Simulation summary

Crystal; Symmetry; System; Theory; Remark; Result
Al2Au2S2TeSe; No. 1; -; r²SCAN; -; formation enthalpy -0.65 eV/atom
MoNb4; No. 87; -; PET-OMAD-S (machine-learned potential); -; bulk modulus 167 GPa
ZnHgSeTe; No. 156; -; DFT-LDA; doubtful: it includes the strain energy of another functional's geometry; formation enthalpy -0.29 eV/atom
LaSr; No. 164; -; GGA-PBEsol; -; "resistivity–mean free path product in the basal plane 26.82 10⁻¹⁶ Ω m²; (ρλ)_c 28.27 10⁻¹⁶ Ω m²; Poisson's ratio ν_H in the Hill approximation 0.293; v_L (polycrystal) 2.696 km/s; polycrystalline shear wave velocity 1.460 km/s; Debye temperature Θ_D from the average sound velocity 139.3 K"
Sn2AuBaGe; No. 107; -; HSE; -; formation enthalpy -0.50 eV/atom
ZnAuPd; No. 8; -1.5% equibiaxial strain in (001); GGA-PBEsol; -; "electronic DOS in a window of about ±0.2 eV centered on the Fermi energy 0.224 states/eV per atom; total energy per atom referenced to zero strain 4.786 meV atom⁻¹; average in-plane stress (tensile positive) -3.532 GPa"
Zn6SeSTe4; I222; -; PET-OMAD-S (machine-learned potential); -; lowest zone-centre optic mode frequency (negative when imaginary) 50.39 cm⁻¹
Zr2Nb2CoIrSi4; C222; -; BEEF-vdW; -; "electronic DOS in a window of about ±0.2 eV centered on the Fermi energy 0.904 states/eV per atom; spin polarization around the Fermi energy -9.52 %; maximum site-projected spin moment 0.957 μB"
cinnabar-type mercury selenide; No. 152; -; PET-MAD-S 1.6 (machine-learned potential); -; maximum zone-centre vibrational frequency of the computational cell 227.2 cm⁻¹
MnAl2Te4; I-42m; +1.12% shear strain between [001] and [110]; r²SCAN+rVV10; -; "maximum site-projected spin moment 4.467 μB; total energy per atom referenced to zero strain 0.250 meV atom⁻¹; tangential stress 0.230 GPa"
Hf6N2O; No. 162; -; GGA-PBEsol; without LO-TO splitting; highest-frequency Γ mode without LO–TO splitting 532 cm⁻¹
Al3PAsSb; No. 8; -; GGA-PBEsol; -; bulk modulus 69 GPa
Zn3HgMg2Te6; No. 156; -; r²SCAN; -; lowest zone-centre optic mode frequency (negative when imaginary) 18.62 cm⁻¹
Ni3S; Cmcm; +1.5% biaxial strain in the (001) plane; r²SCAN; -; V/N 11.6 A^3/atom
RbClF2; No. 166; -; DFT-LDA; doubtful: it includes the strain energy of another functional's geometry; formation enthalpy -1.88 eV/atom
Pt8Re; No. 139; -; PET-OMat-S (machine-learned potential); without LO-TO splitting; highest-frequency Γ mode without LO–TO splitting 170 cm⁻¹
RhLiS2; No. 164; -; GGA-PBEsol; -; "elastic stiffness constant C13 41.21 GPa; elastic stiffness constant C33 86.18 GPa; elastic stiffness constant C44 32.56 GPa; Poisson's ratio ν_H in the Hill approximation 0.269; v_L (polycrystal) 5.257 km/s; polycrystalline shear wave velocity 2.955 km/s"
ordered Mg0.25Cd0.75Se; No. 215; -; r²SCAN+rVV10; -; V/N 27.8 A^3/atom
In2CrN3; C2/m; -; HSE; -; V/N 11.4 A^3/atom
LuRbO2; No. 194; -; PBEsol0; -; calculated band gap 5.75 eV
AlSrSi2; No. 164; at the lattice parameters of LaAlSi2; r²SCAN; -; "mean NN distance 2.636 angstrom; average Sr-site bond length (12 nearest neighbors) 3.306 angstrom"
Au2TiMg; No. 194; -; GGA-PBEsol; -; "elastic stiffness constant C33 284.2 GPa; elastic stiffness constant C44 20.76 GPa; Poisson's ratio ν_H in the Hill approximation 0.343; v_L (polycrystal) 4.107 km/s; polycrystalline shear wave velocity 2.008 km/s; Debye temperature Θ_D from the average sound velocity 257.6 K"
SnZrSe4; No. 10; -; r²SCAN+D3(BJ)-ATM; -; calculated band gap 0.00 eV
In2CuAgSe3S; No. 1; -; r²SCAN; -; average bond length from S to its 4 closest atoms 2.454 angstrom
RuWVTa; No. 99; -1.5% uniaxial deformation along [110]; rVV10; -; "electronic DOS in a window of about ±0.2 eV centered on the Fermi energy 0.544 states/eV per atom; average v_F 3.145 10⁵ m/s; total energy per atom referenced to zero strain 2.866 meV atom⁻¹; uniaxial tensile stress (negative in compression) -3.813 GPa"
MgNiS2; No. 115; -; r²SCAN+rVV10; -; formation enthalpy -0.75 eV/atom
full-Heusler Co2TiGe; -; ε_biax = +2% in the (110) plane, all other strains zero; PBEsol+DMFT; -; "maximum long-time d-shell magnetic moment in the paramagnetic phase 0.539 μB; largest instantaneous d-shell magnetic moment 1.576 μB; quasiparticle mass enhancement 2.001"
MgSrAsCl; No. 160; -; r²SCAN; -; V/N 28.2 A^3/atom
LaPdZnGe2; I-4m2; +1% biaxial strain in the (110) plane; HSE; -; calculated band gap 0.00 eV
Sr5EuMg2Ag4; I4/mmm; -; rMS-RPBEl; -; "electronic DOS in a window of about ±0.4 eV centered on the Fermi energy 1.152 states/eV per atom; spin polarization around the Fermi energy 34.92 %; maximum site-projected spin moment 6.640 μB"
PS; No. 15; P = 4 GPa; HSE06+D3; -; "maximum first-shell P–neighbour separation r_max 2.311 angstrom; ΔV/V -21.61 %"
cubic Laves phase Ir2Y; -; -; HSE; -; lowest zone-centre optic mode frequency (negative when imaginary) 36.11 cm⁻¹